Calculated properties

Within r2SCAN, HfNiC₂ [#129] is found to have an enthalpy of formation of -0.36 eV/atom.